DFT results

[r²SCAN+rVV10] AgSn2Se3 (P-3m1): reflectance contrast between polarisations at 633 nm = 6 points, color coordinate difference a* − b* = 8.8
[r2SCAN meta-GGA] CaZr2Pd9 (P4/mmm): formation energy per atom = -0.77 eV atom⁻¹